{"formula": "BiSc6Se5", "sg": "#12", "xc": "r2SCAN meta-GGA", "hyperbolic bandwidth [eV]": 0.00, "C* value in CIELAB colour space": 10, "perceptual lightness L*": 56.5, "a* (redness/greenness)": 1, "colour coordinate b*": -10, "smallest principal plasma frequency ħω_p [eV]": 2.79}
{"formula": "stannite copper magnesium tin selenide", "case": "temperature: 300", "xc": "r2SCAN+rVV10", "κL,c(300 K) from DFT (r2SCAN) + phonon BTE [W/(m·K)]": 4.11}
{"formula": "KNbSe2", "sg": "#194", "xc": "perturbation theory (r2SCAN)", "ε∞ (AMSET input)": 11.0}
{"formula": "Sb3Te2", "sg": "#166", "xc": "vdW-DF3-opt2", "crystal density [g/cm3]": 6.56, "energy relative to competing phases [meV atom⁻¹]": 33, "electronic DOS g(EF) [per eV per atom]": 0.62}
{"formula": "scandium chromite (021) surface", "sg": "#62", "xc": "r2SCAN+U", "surface energy per unit area [J/m^2]": 1.91}
{"formula": "AlGe2Bi", "sg": "#122", "xc": "r2SCAN+rVV10", "atomic volume [Å³/atom]": 27.6}
{"formula": "Pd2CuBe", "sg": "#123", "xc": "r2SCAN meta-GGA", "net spin moment [Bohr magnetons per atom]": 0.00}
{"formula": "LuMoC2", "sg": "#62", "xc": "r2SCAN meta-GGA", "crystal density [g/cm3]": 9.92, "energy relative to competing phases [meV atom⁻¹]": 30, "atomisation energy per atom [eV atom⁻¹]": 6.70, "electronic DOS g(EF) [per eV per atom]": 0.36}